{"formula": "5-layer stack of MoS2 in AbA CaC AbA BcB CbC stacking", "case": "site order: bottom to top, uppercase = anion", "xc": "HSE06 on r2SCAN+rVV10 geometries", "remark": "not checked against measurements", "mean electrostatic potential at layer 2's atoms minus layer 1's (from the bottom) [mV]": 56.4, "mean electrostatic potential at layer 3's atoms minus layer 2's (from the bottom) [mV]": -50.8, "mean electrostatic potential at layer 4's atoms minus layer 3's (from the bottom) [mV]": -52.2, "mean electrostatic potential at layer 5's atoms minus layer 4's (from the bottom) [mV]": -7.5}
{"formula": "5-monolayer WSe₂ film with AbA BaB AbA BaB AbA stacking order", "case": "site order: bottom to top, uppercase = anion", "xc": "rev-vdW-DF2", "remark": "not checked against measurements", "mean electrostatic potential at layer 2's atoms minus layer 1's (from the bottom) [mV]": 9.7, "mean electrostatic potential at layer 3's atoms minus layer 2's (from the bottom) [mV]": 0.0, "mean electrostatic potential at layer 4's atoms minus layer 3's (from the bottom) [mV]": 0.0, "mean electrostatic potential at layer 5's atoms minus layer 4's (from the bottom) [mV]": -9.7}
{"formula": "5-layer stack of WS2 in AbA CaC AbA BaB AcA stacking", "case": "site order: bottom to top, uppercase = anion", "xc": "HSE06 on r2SCAN+rVV10 geometries", "remark": "not checked against measurements", "mean electrostatic potential at layer 2's atoms minus layer 1's (from the bottom) [mV]": 54.3, "mean electrostatic potential at layer 3's atoms minus layer 2's (from the bottom) [mV]": -49.3, "mean electrostatic potential at layer 4's atoms minus layer 3's (from the bottom) [mV]": -0.5, "mean electrostatic potential at layer 5's atoms minus layer 4's (from the bottom) [mV]": -54.1}
{"formula": "5-layer stack of BN in Ab Ca Ac Ca Ab stacking", "case": "site order: bottom to top, uppercase = anion", "xc": "rev-vdW-DF2", "remark": "not checked against measurements", "mean electrostatic potential at layer 2's atoms minus layer 1's (from the bottom) [mV]": -105.0, "mean electrostatic potential at layer 3's atoms minus layer 2's (from the bottom) [mV]": -0.6, "mean electrostatic potential at layer 4's atoms minus layer 3's (from the bottom) [mV]": 0.6, "mean electrostatic potential at layer 5's atoms minus layer 4's (from the bottom) [mV]": 105.0}
{"formula": "3-layer stack of InSe in AbbA BccB CbbC stacking", "case": "site order: bottom to top, uppercase = anion", "xc": "rev-vdW-DF2", "remark": "not checked against measurements", "mean electrostatic potential at layer 2's atoms minus layer 1's (from the bottom) [mV]": 6.8, "mean electrostatic potential at layer 3's atoms minus layer 2's (from the bottom) [mV]": -17.4}
{"formula": "multilayer MoSe₂ with 4 layers ordered AbA, BcB, AbA, BaB from the bottom up", "case": "site order: bottom to top, uppercase = anion", "xc": "r2SCAN+rVV10", "remark": "not checked against measurements", "mean electrostatic potential at layer 2's atoms minus layer 1's (from the bottom) [mV]": -38.3, "electron transfer upward from layer 1 to layer 2 [×10¹² cm⁻²]": 1.41, "mean electrostatic potential at layer 3's atoms minus layer 2's (from the bottom) [mV]": 46.3, "electron transfer upward from layer 2 to layer 3 [×10¹² cm⁻²]": -1.53, "mean electrostatic potential at layer 4's atoms minus layer 3's (from the bottom) [mV]": -6.9, "electron transfer upward from layer 3 to layer 4 [×10¹² cm⁻²]": 0.10}
{"formula": "4-layer stack of H-MoTe2 in AbA BcB CaC AcA stacking", "case": "site order: bottom to top, uppercase = anion", "xc": "DFT (LDA)", "remark": "not checked against measurements", "mean electrostatic potential at layer 2's atoms minus layer 1's (from the bottom) [mV]": -55.0, "mean electrostatic potential at layer 3's atoms minus layer 2's (from the bottom) [mV]": -66.3, "mean electrostatic potential at layer 4's atoms minus layer 3's (from the bottom) [mV]": -15.8}